DFT results

Calculations on substitutional K at the Σ7 (321)[-111] symmetric tilt grain boundary in fcc Au (0.32 nm² of boundary per K atom, tensile test along the boundary normal at T = 0 K, in-plane lattice constants held fixed, 44-site bicrystal, shortest in-plane dimension 5.1 Å, boundary separation 12 Å) with r2SCAN meta-GGA (remark: not checked against measurements; the boundary with K gave way in part first, so it may depend much on the loading steps) yield a theoretical tensile strength change compared with the solute-free boundary of -31.8 %. With RPBE, we obtain for interstitially dissolved B at the Σ5 (210)[001] symmetric tilt GB of fcc Cu (0.14 nm² of boundary per B atom, tensile test along the boundary normal at T = 0 K, in-plane lattice constants held fixed, 30-site bicrystal, shortest in-plane dimension 3.6 Å, boundary separation 12 Å) (remark: not checked against measurements) a theoretical tensile strength change compared with the solute-free boundary of 10.8 %. Calculations on interstitial B at the Σ5 (310)[001] symmetric tilt grain boundary in CsCl-type NiAl (0.52 nm² of boundary per B atom, tensile test along the boundary normal at T = 0 K, in-plane lattice constants held fixed, 112-site bicrystal, shortest in-plane dimension 5.7 Å, boundary separation 13 Å) with RPBE (remark: not checked against measurements) yield a theoretical tensile strength change compared with the solute-free boundary of 10.0 %.